Relaxed structures from a DFT study of the reaction O-H* + InMe2(dmp) → O-InMe(dmp)* + CH4 (first ligand exchange; dmp = 3-dimethylaminopropyl) on hydroxylated bixbyite In2O3(111), with 3.4 bridging OH per nm²

They can include metastable forms and reference structures, such as a clean host or a free molecule. Learned potentials proposed many of the starting structures, and made any amorphous part.

A slab (C7H30In49NO78), relaxed in r2SCAN+rVV10 with the first 49 atoms held:
165
Lattice="14.3236 0 0 -7.1618 12.4046 0 0 0 30" pbc="T T F"
H 4.276 0.312 6.001
H 11.913 3.546 6
H 5.291 8.563 6
H 0.086 6.326 6.257
H -1.729 9.163 6.256
H 1.632 9.319 6.257
O 4.125 0.157 6.938
O 12.12 3.493 6.937
O 5.232 8.755 6.94
O -0.043 6.332 7.211
O 1.694 9.202 7.21
O -1.659 9.272 7.21
O 3.449 5.996 7.622
O -3.697 6.417 7.621
O 0.241 12.394 7.621
O 8.838 3.029 7.812
O 5.363 3.233 7.812
O 7.277 6.14 7.812
O 10.528 0.131 7.859
O 2.008 3.218 7.858
O 8.942 9.053 7.859
In -1.904 5.331 8.169
In 3.492 8.091 8.17
In -1.595 11.385 8.169
In 3.666 1.933 8.328
In 7.031 1.986 8.265
In 10.812 2.209 8.328
In 9.084 5.096 8.264
In 5.364 5.319 8.264
In 7 8.26 8.328
In -0.003 8.269 8.389
In 1.7 5.216 8.525
In -3.497 8.32 8.525
In 1.79 11.269 8.525
In 0.347 2.245 8.673
In -5.394 10.978 8.673
In 5.04 11.583 8.672
O 1.87 0.644 8.817
O 12.826 1.298 8.816
O 6.782 10.46 8.818
O -0.257 4.351 9.133
O 3.517 10.007 9.134
O -3.268 10.448 9.133
O 5.279 0.783 9.196
O 11.002 4.181 9.196
O 5.197 7.437 9.195
O -1.653 7.294 9.305
O 1.667 7.327 9.305
O -0.021 10.185 9.306
O 7.313 2.247 10.326
O 5.445 4.944 10.328
O 8.72 5.218 10.33
O 10.555 1.845 10.528
O 3.48 2.343 10.525
O 7.445 8.213 10.525
O 1.941 4.881 10.692
O -3.908 8.279 10.692
O 1.96 11.649 10.685
O 0.291 2.024 10.845
O 5.267 11.645 10.849
O -5.562 11.138 10.853
In 2.056 0.875 11.169
In 5.413 1.28 11.208
In 12.539 1.346 11.175
In 10.503 4.057 11.209
In 5.555 7.067 11.204
In 6.889 10.179 11.167
In 0.001 4.137 11.315
In -3.573 10.333 11.308
In 3.572 10.339 11.305
In 7.16 4.133 11.36
In 8.761 1.202 11.459
In 3.817 4.213 11.468
In 1.785 6.924 11.456
In 8.898 6.995 11.472
In -2.057 7.394 11.456
In 0.271 10.491 11.45
O -0.294 6.249 11.779
O 1.892 9.024 11.765
O -1.593 9.526 11.763
O 5.192 9.035 11.945
O -1.935 3.393 11.952
O -3.267 12.383 11.951
O 6.879 0.05 12.129
O 10.823 5.948 12.147
O 3.761 6.416 12.136
O 5.601 3.039 12.376
O 8.886 3.333 12.374
O 6.989 6.032 12.372
O 12.673 0.938 13.313
O 1.648 0.987 13.304
O 7.18 10.434 13.327
O 9.135 0.852 13.462
O 0.273 3.945 13.496
O 3.334 4.062 13.474
O 8.962 7.499 13.492
O -3.85 10.171 13.468
O 3.594 10.675 13.468
O 1.492 6.987 13.809
O -1.863 7.627 13.806
O 0.374 10.21 13.799
In 2.111 9.093 13.941
In -1.751 9.693 13.943
In -0.343 6.031 13.96
In -1.681 3.05 14.116
In 5.351 9.444 14.094
In -3.696 12.325 14.115
In -7.142 12.385 14.23
In 7.334 0.009 14.324
In 3.502 6.051 14.336
In -3.666 6.367 14.335
In 8.973 2.946 14.446
In 5.233 3.154 14.45
In 7.299 6.254 14.437
In 10.842 0.179 14.459
In 1.896 2.926 14.474
In 8.787 9.326 14.492
O 3.804 8.152 14.733
O -2.004 5.058 14.771
O -1.782 11.619 14.765
O 7.057 2.123 14.892
O 8.981 5.044 14.882
O 5.484 5.231 14.881
O 10.901 2.266 15.036
O 3.676 1.824 15.063
O 6.89 8.284 15.163
O 0.042 1.933 15.411
O -5.474 11.396 15.358
O 5.44 11.449 15.368
O 2.199 4.792 15.697
O -4.093 8.145 15.716
O 1.932 11.899 15.689
H 5.544 11.325 16.321
H -0.074 1.918 16.368
H -5.323 11.474 16.371
H 2.353 4.826 16.645
H -4.41 7.873 16.585
H 1.877 12.061 16.635
H -3.062 12.392 17.013
H 8.635 6.161 17.16
H 3.868 7.73 17.219
H 7.118 10.868 17.163
H 4.718 6.167 17.262
H -3.084 10.641 17.286
In 6.605 8.123 17.413
H 2.327 1.309 17.635
C 4.665 7.166 17.702
C -3.362 11.608 17.71
N -4.812 11.65 17.918
C 8.288 6.81 17.969
C 6.756 10.267 18.002
H 5.727 10.581 18.222
H 0.861 0.649 18.402
C 1.95 0.58 18.356
H 9.151 7.343 18.381
H -4.881 9.646 18.431
H -2.818 11.751 18.655
H 7.921 6.15 18.759
H 4.446 7.069 18.769
C -5.193 10.597 18.877
C 7.649 10.54 19.215
H 2.356 0.826 19.348
H 7.367 11.468 19.728
H -4.611 10.73 19.804
H 7.535 9.755 19.972

A slab (C7H30In49NO78), relaxed in r2SCAN+rVV10 with the first 49 atoms held:
165
Lattice="14.3236 0 0 -7.1618 12.4046 0 0 0 30" pbc="T T F"
H 4.276 0.312 6.001
H 11.913 3.546 6
H 5.291 8.563 6
H 0.086 6.326 6.257
H -1.729 9.163 6.256
H 1.632 9.319 6.257
O 4.125 0.157 6.938
O 12.12 3.493 6.937
O 5.232 8.755 6.94
O -0.043 6.332 7.211
O 1.694 9.202 7.21
O -1.659 9.272 7.21
O 3.449 5.996 7.622
O -3.697 6.417 7.621
O 0.241 12.394 7.621
O 8.838 3.029 7.812
O 5.363 3.233 7.812
O 7.277 6.14 7.812
O 10.528 0.131 7.859
O 2.008 3.218 7.858
O 8.942 9.053 7.859
In -1.904 5.331 8.169
In 3.492 8.091 8.17
In -1.595 11.385 8.169
In 3.666 1.933 8.328
In 7.031 1.986 8.265
In 10.812 2.209 8.328
In 9.084 5.096 8.264
In 5.364 5.319 8.264
In 7 8.26 8.328
In -0.003 8.269 8.389
In 1.7 5.216 8.525
In -3.497 8.32 8.525
In 1.79 11.269 8.525
In 0.347 2.245 8.673
In -5.394 10.978 8.673
In 5.04 11.583 8.672
O 1.87 0.644 8.817
O 12.826 1.298 8.816
O 6.782 10.46 8.818
O -0.257 4.351 9.133
O 3.517 10.007 9.134
O -3.268 10.448 9.133
O 5.279 0.783 9.196
O 11.002 4.181 9.196
O 5.197 7.437 9.195
O -1.653 7.294 9.305
O 1.667 7.327 9.305
O -0.021 10.185 9.306
O 7.316 2.244 10.329
O 5.453 4.947 10.328
O 8.72 5.218 10.332
O 10.553 1.842 10.528
O 3.481 2.342 10.521
O 7.447 8.214 10.526
O 1.944 4.882 10.686
O -3.909 8.279 10.695
O 1.958 11.646 10.689
O 0.29 2.022 10.845
O 5.266 11.641 10.847
O -5.56 11.14 10.85
In 2.057 0.875 11.168
In 5.416 1.279 11.208
In 12.538 1.342 11.173
In 10.5 4.052 11.208
In 5.563 7.068 11.205
In 6.891 10.18 11.168
In 0.002 4.138 11.308
In -3.572 10.337 11.306
In 3.573 10.336 11.306
In 7.163 4.134 11.365
In 1.785 6.927 11.45
In 8.761 1.198 11.467
In 3.819 4.215 11.456
In 8.897 6.995 11.481
In -2.056 7.396 11.457
In 0.268 10.489 11.455
O -0.289 6.25 11.766
O 1.893 9.025 11.773
O -1.599 9.535 11.766
O -1.935 3.389 11.948
O 5.195 9.035 11.951
O -3.267 12.387 11.954
O 6.877 0.047 12.137
O 10.82 5.944 12.143
O 3.761 6.422 12.124
O 5.6 3.04 12.371
O 8.887 3.329 12.379
O 6.993 6.035 12.382
O 12.666 0.925 13.309
O 1.649 0.988 13.305
O 7.192 10.438 13.325
O 9.131 0.844 13.471
O 0.275 3.954 13.478
O 3.328 4.064 13.458
O 8.957 7.498 13.504
O -3.859 10.186 13.468
O 3.598 10.669 13.476
O 1.498 6.986 13.809
O -1.847 7.615 13.774
O 0.367 10.201 13.807
In -0.34 6.029 13.947
In 2.114 9.093 13.952
In -1.764 9.681 13.953
In -1.683 3.047 14.107
In 5.355 9.45 14.097
In -3.69 12.329 14.121
In -7.14 12.386 14.228
In 3.498 6.052 14.311
In 10.659 6.343 14.324
In 0.167 12.403 14.332
In 5.234 3.158 14.441
In 10.845 0.175 14.464
In 1.891 2.93 14.451
In 8.967 2.942 14.452
In 7.294 6.264 14.459
In 8.798 9.332 14.496
O -1.997 5.052 14.767
O 5.469 5.239 14.846
O 3.811 8.146 14.757
O -1.789 11.607 14.787
O 7.05 2.118 14.889
O 8.972 5.041 14.891
O 10.899 2.264 15.032
O 3.677 1.834 15.051
O 6.906 8.32 15.176
O 0.009 1.96 15.374
O -5.473 11.415 15.381
O 5.474 11.45 15.374
O -4.005 8.128 15.633
O 2.192 4.777 15.693
O 1.942 11.883 15.684
H -0.127 1.968 16.327
H 5.5 11.235 16.316
H -5.367 11.575 16.381
H 2.362 4.757 16.639
H -4.081 8.035 16.588
H 1.904 11.954 16.642
H 4.14 9.599 17.014
H 2.522 1.513 17.128
H 5.602 5.753 17.313
H -5.157 9.544 17.28
In 6.62 8.351 17.424
H -3.01 12.241 17.387
H 7.36 5.669 17.482
C 6.462 6.205 17.806
C 4.859 9.611 17.837
H 0.919 1.313 17.906
C 1.984 1.081 17.975
N -5.004 12.036 17.981
C 8.616 9.075 18.097
H 5.08 10.646 18.121
H -3.41 10.661 18.074
C -3.583 11.733 18.166
H 9.131 8.132 18.32
H 4.358 9.161 18.698
H 7.42 11.599 18.687
H 2.359 1.535 18.905
H 6.371 6.055 18.886
C -5.87 11.455 19.025
H -3.219 12.071 19.148
C -5.622 9.985 19.32
H -4.644 9.896 19.809
H -5.748 12.031 19.958
H 7.974 9.695 20.086

A slab (C7H30In49NO78), relaxed in r2SCAN+rVV10 with the first 49 atoms held:
165
Lattice="14.3236 0 0 -7.1618 12.4046 0 0 0 30" pbc="T T F"
H 4.276 0.312 6.001
H 11.913 3.546 6
H 5.291 8.563 6
H 0.086 6.326 6.257
H -1.729 9.163 6.256
H 1.632 9.319 6.257
O 4.125 0.157 6.938
O 12.12 3.493 6.937
O 5.232 8.755 6.94
O -0.043 6.332 7.211
O 1.694 9.202 7.21
O -1.659 9.272 7.21
O 3.449 5.996 7.622
O -3.697 6.417 7.621
O 0.241 12.394 7.621
O 8.838 3.029 7.812
O 5.363 3.233 7.812
O 7.277 6.14 7.812
O 10.528 0.131 7.859
O 2.008 3.218 7.858
O 8.942 9.053 7.859
In -1.904 5.331 8.169
In 3.492 8.091 8.17
In -1.595 11.385 8.169
In 3.666 1.933 8.328
In 7.031 1.986 8.265
In 10.812 2.209 8.328
In 9.084 5.096 8.264
In 5.364 5.319 8.264
In 7 8.26 8.328
In -0.003 8.269 8.389
In 1.7 5.216 8.525
In -3.497 8.32 8.525
In 1.79 11.269 8.525
In 0.347 2.245 8.673
In -5.394 10.978 8.673
In 5.04 11.583 8.672
O 1.87 0.644 8.817
O 12.826 1.298 8.816
O 6.782 10.46 8.818
O -0.257 4.351 9.133
O 3.517 10.007 9.134
O -3.268 10.448 9.133
O 5.279 0.783 9.196
O 11.002 4.181 9.196
O 5.197 7.437 9.195
O -1.653 7.294 9.305
O 1.667 7.327 9.305
O -0.021 10.185 9.306
O 7.317 2.244 10.328
O 5.451 4.944 10.326
O 8.719 5.213 10.331
O 10.553 1.844 10.529
O 3.479 2.343 10.521
O 7.445 8.213 10.523
O 1.941 4.88 10.687
O -3.908 8.28 10.694
O 1.959 11.648 10.689
O 0.29 2.02 10.848
O -5.559 11.14 10.85
O 5.267 11.644 10.85
In 2.058 0.874 11.169
In 5.42 1.282 11.205
In 12.536 1.345 11.174
In 10.503 4.055 11.21
In 5.56 7.068 11.204
In 6.892 10.181 11.169
In 0.002 4.135 11.312
In -3.572 10.338 11.306
In 3.573 10.337 11.307
In 7.161 4.132 11.365
In 8.762 1.199 11.468
In 3.818 4.215 11.456
In 1.783 6.926 11.45
In 8.897 6.99 11.466
In -2.055 7.395 11.458
In 0.268 10.49 11.457
O -0.291 6.245 11.77
O 1.893 9.025 11.771
O -1.6 9.533 11.768
O -3.261 12.389 11.946
O -1.936 3.39 11.954
O 5.197 9.037 11.951
O 6.88 0.05 12.138
O 10.825 5.944 12.148
O 3.759 6.422 12.121
O 5.598 3.041 12.372
O 8.888 3.329 12.379
O 6.982 6.026 12.381
O 12.658 0.934 13.315
O 1.653 0.974 13.31
O 7.193 10.446 13.326
O 9.136 0.846 13.472
O 0.269 3.943 13.491
O 3.322 4.068 13.456
O 8.946 7.487 13.477
O -3.863 10.204 13.47
O 3.6 10.67 13.477
O 1.494 6.984 13.807
O -1.841 7.618 13.782
O 0.369 10.201 13.805
In 2.113 9.092 13.948
In -0.34 6.026 13.951
In -1.767 9.681 13.956
In -1.686 3.053 14.117
In 5.356 9.448 14.098
In -3.664 12.345 14.112
In -7.153 12.393 14.216
In 7.334 0 14.333
In 3.494 6.05 14.31
In -3.671 6.365 14.334
In 5.238 3.162 14.443
In 10.843 0.174 14.471
In 1.896 2.927 14.464
In 8.97 2.946 14.452
In 7.294 6.261 14.454
In 8.805 9.307 14.482
O 3.808 8.141 14.745
O -1.999 5.06 14.787
O -1.779 11.606 14.782
O 7.054 2.121 14.885
O 8.974 5.042 14.896
O 5.466 5.241 14.861
O 3.683 1.839 15.037
O 10.901 2.266 15.044
O 6.909 8.319 15.155
O 0.035 1.936 15.402
O -5.48 11.41 15.381
O 5.473 11.445 15.382
O -4.062 8.124 15.624
O 2.186 4.783 15.695
O 1.941 11.885 15.687
H 5.486 11.223 16.323
H -5.444 11.436 16.346
H -0.096 1.929 16.357
H 2.373 4.752 16.637
H -4.048 8.001 16.614
H 1.899 11.946 16.645
H 4.145 9.426 16.927
H 5.937 5.729 17.272
H -2.552 6.095 17.316
H -5.102 9.687 17.311
H 7.703 5.767 17.381
In 6.714 8.379 17.407
H -1.755 8.278 17.681
C 6.781 6.222 17.757
C 4.823 9.451 17.784
H 10.168 5.622 17.89
C -3.272 6.214 18.13
C 8.435 9.639 18.069
H 4.969 10.486 18.113
H 8.039 10.656 18.197
N -3.646 7.619 18.266
C -2.466 8.442 18.493
H -2.736 9.498 18.497
H 4.312 8.939 18.604
H 6.731 6.018 18.83
H -2.821 5.816 19.053
H 8.888 7.051 19.12
C 9.674 7.782 19.322
H -1.971 8.2 19.447
C -5.263 9.176 19.388
H -4.506 9.889 19.741
H 8.304 9.146 20.179
H -4.207 7.525 20.301

A slab (C7H30In49NO78), relaxed in r2SCAN+rVV10 with the first 49 atoms held:
165
Lattice="14.3236 0 0 -7.1618 12.4046 0 0 0 30" pbc="T T F"
H 4.276 0.312 6.001
H 11.913 3.546 6
H 5.291 8.563 6
H 0.086 6.326 6.257
H -1.729 9.163 6.256
H 1.632 9.319 6.257
O 4.125 0.157 6.938
O 12.12 3.493 6.937
O 5.232 8.755 6.94
O -0.043 6.332 7.211
O 1.694 9.202 7.21
O -1.659 9.272 7.21
O 3.449 5.996 7.622
O -3.696 6.416 7.621
O 0.241 12.394 7.621
O 8.838 3.029 7.812
O 5.363 3.233 7.812
O 7.277 6.14 7.812
O 10.528 0.13 7.859
O 2.008 3.218 7.858
O 8.942 9.052 7.859
In -1.904 5.331 8.169
In 3.492 8.091 8.17
In -1.595 11.385 8.169
In 3.666 1.933 8.328
In 7.031 1.986 8.265
In 10.812 2.209 8.328
In 9.084 5.096 8.264
In 5.364 5.319 8.264
In 7 8.26 8.328
In -0.003 8.269 8.389
In 1.7 5.216 8.525
In -3.497 8.32 8.525
In 1.79 11.269 8.525
In 0.347 2.245 8.673
In -5.394 10.978 8.673
In 5.04 11.583 8.672
O 1.87 0.644 8.817
O 12.826 1.298 8.816
O 6.782 10.46 8.818
O -0.257 4.351 9.133
O 3.517 10.007 9.134
O -3.268 10.448 9.133
O 5.279 0.783 9.196
O 11.002 4.181 9.196
O 5.198 7.437 9.195
O -1.653 7.294 9.305
O 1.667 7.327 9.305
O -0.021 10.185 9.306
O 7.31 2.245 10.328
O 5.446 4.945 10.327
O 8.715 5.211 10.325
O 10.551 1.843 10.521
O 3.479 2.338 10.528
O 7.449 8.216 10.522
O 1.942 4.88 10.689
O -3.905 8.281 10.691
O 1.951 11.648 10.69
O 0.291 2.02 10.847
O 5.26 11.647 10.846
O -5.551 11.137 10.851
In 2.057 0.871 11.172
In 5.411 1.286 11.207
In 12.535 1.346 11.165
In 10.501 4.048 11.204
In 5.56 7.069 11.205
In 6.886 10.183 11.163
In 0 4.138 11.314
In -3.572 10.331 11.319
In 3.571 10.335 11.311
In 7.158 4.137 11.364
In 8.759 1.202 11.457
In 3.816 4.217 11.464
In 1.785 6.925 11.456
In 8.902 6.987 11.459
In -2.058 7.389 11.457
In 0.264 10.49 11.454
O -0.292 6.247 11.774
O 1.894 9.023 11.771
O -1.606 9.531 11.783
O -1.935 3.385 11.948
O 5.19 9.035 11.942
O -3.259 12.382 11.971
O 6.862 0.054 12.147
O 10.834 5.927 12.128
O 3.763 6.418 12.134
O 5.594 3.048 12.371
O 8.885 3.331 12.37
O 6.994 6.035 12.374
O 12.643 0.942 13.308
O 1.648 0.986 13.308
O 7.178 10.481 13.298
O 9.145 0.853 13.454
O 0.266 3.945 13.49
O 3.326 4.065 13.469
O 9.024 7.494 13.458
O -3.847 10.198 13.512
O 3.605 10.661 13.483
O 1.489 6.983 13.8
O -1.871 7.606 13.78
O 0.364 10.227 13.753
In -0.344 6.031 13.962
In 2.102 9.093 13.954
In -1.747 9.662 13.977
In -1.694 3.054 14.111
In 5.358 9.41 14.103
In -3.684 12.329 14.124
In 14.315 0 14.198
In 7.351 0.005 14.315
In 3.495 6.054 14.328
In 10.65 6.341 14.32
In 8.969 2.956 14.442
In 5.231 3.167 14.443
In 7.281 6.29 14.447
In 10.839 0.172 14.461
In 1.892 2.924 14.463
In 8.749 9.301 14.458
O -2.006 5.054 14.779
O 3.779 8.143 14.772
O 7.054 2.119 14.861
O 8.956 5.05 14.886
O 5.468 5.235 14.891
O -1.775 11.581 14.903
O 3.686 1.82 15.041
O 10.892 2.265 15.044
O 6.91 8.301 15.036
O 0.027 1.941 15.4
O -5.53 11.414 15.357
O 5.46 11.456 15.394
O 2.175 4.776 15.695
O -4.113 8.114 15.691
O 1.932 11.854 15.664
H 0.373 9.334 16.124
H -1.148 8.398 16.249
H 5.53 11.332 16.346
H -5.385 11.497 16.31
H -0.107 1.939 16.354
H 2.331 4.761 16.643
H -4.206 7.989 16.639
H 1.812 12.056 16.597
C -0.5 9.129 16.748
H 6.987 1.09 16.983
H -4.137 10.365 17.118
In -1.482 11.03 17.31
H -3.975 12.079 17.596
H -0.143 8.642 17.659
C 6.824 0.417 17.827
C -3.64 11.055 17.803
H 7.789 0.178 18.285
H 6.246 0.976 18.568
H -2.29 8.491 19.331
H -4.117 9.591 19.326
C -3.929 10.667 19.255
H -4.841 11.143 19.637
H -0.617 8.507 19.88
N -1.532 10.386 19.857
C -1.602 8.941 20.046
C -2.801 11.036 20.21
H -2.63 12.116 20.164
H 0.506 10.502 20.323
H -0.391 12.014 20.511
C -0.439 10.936 20.651
H -1.929 8.683 21.065
H -3.073 10.789 21.251
H -0.568 10.723 21.724

A slab (C6H26In49NO78), relaxed in r2SCAN+rVV10 with the first 49 atoms held:
160
Lattice="14.3236 0 0 -7.1618 12.4046 0 0 0 30" pbc="T T F"
H 4.276 0.312 6.001
H 11.913 3.546 6
H 5.291 8.563 6
H 0.086 6.326 6.257
H -1.729 9.163 6.256
H 1.632 9.319 6.257
O 4.125 0.157 6.938
O 12.12 3.493 6.937
O 5.232 8.755 6.94
O -0.043 6.332 7.211
O 1.694 9.202 7.21
O -1.659 9.272 7.21
O 3.449 5.996 7.622
O -3.697 6.417 7.621
O 0.241 12.394 7.621
O 8.838 3.029 7.812
O 5.363 3.233 7.812
O 7.277 6.14 7.812
O 10.528 0.131 7.859
O 2.008 3.218 7.858
O 8.942 9.053 7.859
In -1.904 5.331 8.169
In 3.492 8.091 8.17
In -1.595 11.385 8.169
In 3.666 1.933 8.328
In 7.031 1.986 8.265
In 10.812 2.209 8.328
In 9.084 5.096 8.264
In 5.364 5.319 8.264
In 7 8.26 8.328
In -0.003 8.269 8.389
In 1.7 5.216 8.525
In -3.497 8.32 8.525
In 1.79 11.269 8.525
In 0.347 2.245 8.673
In -5.394 10.978 8.673
In 5.04 11.583 8.672
O 1.87 0.644 8.817
O 12.826 1.298 8.816
O 6.782 10.46 8.818
O -0.257 4.351 9.133
O 3.517 10.007 9.134
O -3.268 10.448 9.133
O 5.279 0.783 9.196
O 11.002 4.181 9.196
O 5.197 7.437 9.195
O -1.653 7.294 9.305
O 1.667 7.327 9.305
O -0.021 10.185 9.306
O 7.338 2.225 10.336
O 5.465 4.936 10.321
O 8.727 5.186 10.34
O 3.477 2.352 10.517
O 7.448 8.206 10.523
O 10.544 1.834 10.552
O 1.944 4.892 10.682
O -3.911 8.276 10.688
O 1.967 11.644 10.724
O 0.3 2.028 10.839
O -5.554 11.144 10.831
O 5.248 11.642 10.855
In 12.548 1.35 11.148
In 2.055 0.871 11.16
In 5.396 1.311 11.181
In 10.5 4.032 11.209
In 5.575 7.084 11.21
In 6.887 10.181 11.165
In 0.009 4.15 11.294
In -3.585 10.339 11.302
In 7.165 4.115 11.362
In 3.821 4.231 11.443
In -2.068 7.394 11.447
In 3.562 10.319 11.369
In 8.779 1.177 11.544
In 1.795 6.94 11.459
In 8.902 6.976 11.462
In 0.285 10.47 11.458
O -0.296 6.265 11.744
O 1.87 9.024 11.841
O -1.6 9.546 11.755
O -1.918 3.405 11.917
O 5.194 9.051 11.978
O -3.26 12.394 11.951
O 6.866 0.071 12.077
O 10.837 5.915 12.131
O 3.78 6.414 12.102
O 5.604 3.037 12.38
O 8.887 3.251 12.395
O 6.999 6.015 12.375
O 1.635 0.981 13.296
O 12.676 0.977 13.27
O 7.272 10.445 13.257
O 3.322 4.069 13.443
O 0.282 3.975 13.468
O 9.029 7.468 13.464
O -3.877 10.187 13.462
O 3.528 10.651 13.569
O 9.08 0.733 13.682
O 1.509 6.936 13.764
O -1.867 7.638 13.766
O 0.338 10.296 13.824
In -0.352 6.048 13.908
In -1.791 9.7 13.921
In -1.659 3.094 14.075
In 2.025 9.042 14.099
In -3.736 12.346 14.106
In 7.115 0.09 14.186
In 5.375 9.462 14.162
In 7.166 12.365 14.193
In 3.524 6.054 14.293
In 10.652 6.337 14.322
In 5.191 3.185 14.443
In 7.276 6.296 14.449
In 8.758 9.287 14.447
In 10.997 0.186 14.453
In 1.881 2.94 14.458
In 8.944 2.96 14.477
O 3.816 8.111 14.742
O -1.985 5.09 14.779
O -1.86 11.622 14.791
O 7.007 2.134 14.893
O 10.903 2.368 14.937
O 8.943 5.049 14.899
O 5.47 5.233 14.897
O 3.656 1.844 15.041
O 6.931 8.294 15.058
O 5.628 11.379 15.294
O 0.026 1.972 15.357
O -5.436 11.404 15.389
O 2.232 4.774 15.729
O -4.065 8.133 15.69
H -0.703 7.495 16.017
H -0.093 1.945 16.313
H 0.807 6.55 16.332
H 3.007 10.169 16.332
H -5.382 11.529 16.343
H -0.784 9.77 16.424
N 0.999 8.641 16.497
O 10.657 0.195 16.618
H 2.591 4.623 16.609
C 0.205 7.415 16.624
H -4.259 7.957 16.616
H 10.678 1.158 16.714
H 0.666 10.72 16.745
C 0.173 9.77 16.946
H 2.801 7.697 16.96
H 4.972 8.903 17.334
C 2.194 8.512 17.36
C 2.993 9.795 17.366
In 5.281 11.597 17.382
H -0.121 7.267 17.664
H 0.425 0.655 17.86
C 4.42 9.677 17.876
H 2.464 10.564 17.933
H -0.03 9.697 18.024
H 13.318 1.683 18.137
C 13.739 0.684 18.278
H 1.878 8.248 18.382
H 4.455 9.443 18.941
H 13.826 0.513 19.351

A slab (C6H26In49NO78), relaxed in r2SCAN+rVV10 with the first 49 atoms held:
160
Lattice="14.3236 0 0 -7.1618 12.4046 0 0 0 30" pbc="T T F"
H 4.276 0.312 6.001
H 11.913 3.546 6
H 5.291 8.563 6
H 0.086 6.326 6.257
H -1.729 9.163 6.256
H 1.632 9.319 6.257
O 4.125 0.157 6.938
O 12.12 3.493 6.937
O 5.232 8.755 6.94
O -0.043 6.332 7.211
O 1.694 9.202 7.21
O -1.659 9.272 7.21
O 3.449 5.996 7.622
O -3.697 6.417 7.621
O 0.241 12.394 7.621
O 8.838 3.029 7.812
O 5.363 3.233 7.812
O 7.277 6.14 7.812
O 10.528 0.131 7.859
O 2.008 3.218 7.858
O 8.942 9.053 7.859
In -1.904 5.331 8.169
In 3.492 8.091 8.17
In -1.595 11.385 8.169
In 3.666 1.933 8.328
In 7.031 1.986 8.265
In 10.812 2.209 8.328
In 9.084 5.096 8.264
In 5.364 5.319 8.264
In 7 8.26 8.328
In -0.003 8.269 8.389
In 1.7 5.216 8.525
In -3.497 8.32 8.525
In 1.79 11.269 8.525
In 0.347 2.245 8.673
In -5.394 10.978 8.673
In 5.04 11.583 8.672
O 1.87 0.644 8.817
O 12.826 1.298 8.816
O 6.782 10.46 8.818
O -0.257 4.351 9.133
O 3.517 10.007 9.134
O -3.268 10.448 9.133
O 5.279 0.783 9.196
O 11.002 4.181 9.196
O 5.197 7.437 9.195
O -1.653 7.294 9.305
O 1.667 7.327 9.305
O -0.021 10.185 9.306
O 7.325 2.226 10.339
O 5.449 4.94 10.328
O 8.723 5.188 10.338
O 10.545 1.833 10.548
O 3.472 2.349 10.525
O 7.451 8.205 10.522
O 1.94 4.887 10.685
O -3.901 8.277 10.693
O 1.956 11.652 10.705
O 0.296 2.03 10.839
O -5.55 11.139 10.834
O 5.264 11.647 10.845
In 2.045 0.87 11.175
In 5.389 1.307 11.188
In 12.548 1.35 11.157
In 10.499 4.034 11.209
In 5.564 7.081 11.213
In 6.895 10.18 11.17
In 0.001 4.148 11.305
In -3.578 10.336 11.311
In 3.579 10.334 11.317
In 7.158 4.118 11.363
In 0.268 10.483 11.438
In 8.772 1.184 11.531
In 3.812 4.228 11.461
In 1.78 6.93 11.451
In 8.905 6.978 11.461
In -2.06 7.39 11.459
O -0.292 6.26 11.772
O 1.862 9.033 11.773
O -1.59 9.539 11.785
O -1.926 3.398 11.928
O 5.197 9.049 11.964
O -3.269 12.392 11.952
O 6.853 0.051 12.09
O 10.839 5.918 12.132
O 3.758 6.429 12.121
O 5.595 3.039 12.386
O 8.884 3.266 12.39
O 6.994 6.017 12.37
O 1.614 0.971 13.312
O 12.674 0.965 13.281
O 7.259 10.456 13.274
O 0.273 3.967 13.476
O 3.311 4.081 13.462
O 9.028 7.466 13.464
O -3.872 10.182 13.472
O 3.554 10.674 13.471
O 9.067 0.75 13.629
O 1.487 7 13.801
O -1.863 7.625 13.793
In 2.107 9.096 13.939
O 0.369 10.262 13.903
In -0.34 6.044 13.956
In -1.779 9.683 13.964
In -1.671 3.077 14.093
In 5.38 9.479 14.15
In -3.736 12.342 14.107
In 7.141 0.074 14.211
In 3.494 6.07 14.323
In 10.654 6.336 14.329
In 7.136 12.361 14.253
In 10.964 0.18 14.437
In 7.276 6.285 14.442
In 8.757 9.288 14.443
In 1.871 2.931 14.466
In 8.949 2.951 14.471
In 5.189 3.191 14.453
O 3.796 8.15 14.74
O -1.992 5.075 14.783
O -1.849 11.618 14.78
O 7.01 2.133 14.896
O 8.944 5.042 14.893
O 5.456 5.247 14.896
O 3.654 1.842 15.035
O 10.895 2.323 14.961
O 6.919 8.283 15.04
O 5.56 11.353 15.336
O 0.014 1.96 15.388
O -5.443 11.413 15.389
O 2.167 4.798 15.684
O -4.097 8.128 15.687
H -0.158 1.946 16.338
H -5.394 11.554 16.34
O 2.995 12.135 16.371
H 2.299 4.789 16.636
H -4.193 8.009 16.636
H 9.923 0.585 16.752
H 3.35 9.116 16.899
H 7.476 8.778 17.152
H 5.468 7.987 17.285
In 4.853 11.291 17.386
H 12.435 1.567 17.582
H -5.802 10.086 17.742
C 3.908 9.388 17.796
C 7.851 9.28 18.047
H -0.39 0.711 18.063
C 12.844 0.735 18.162
C 4.902 8.297 18.169
H 4.387 7.398 18.531
H 8.441 8.563 18.644
H 3.187 9.554 18.603
N 6.748 9.833 18.822
H 12.614 0.906 19.214
C 5.849 8.758 19.27
H -6.407 11.385 19.605
H 6.443 7.918 19.666
C 7.261 10.587 19.957
H 5.255 9.153 20.1
H 6.434 11.04 20.505
H 7.834 9.95 20.65
